First-principles data

HSE06 predicts that PbTi4O9 (space group No. 5) (on the lattice of PbGe4O9) has a minimum optical phonon frequency ω_min at the Γ point (imaginary modes negative) of 23.60 1/cm.
EAM (force field) predicts that MgPd5 (space group No. 65) (+1.2% biaxial strain in the (001) plane) has a minimum optical phonon frequency ω_min at the Γ point (imaginary modes negative) of 92.99 1/cm.
r²SCAN predicts that TiNbMoAl (space group No. 99) (+3.6% shear strain between [001] and [110]) has a minimum optical phonon frequency ω_min at the Γ point (imaginary modes negative) of 156.1 1/cm.
WC predicts that delafossite LaCuO2 (+2% uniaxial strain along [11-20]) has a minimum optical phonon frequency ω_min at the Γ point (imaginary modes negative) of 117.7 1/cm.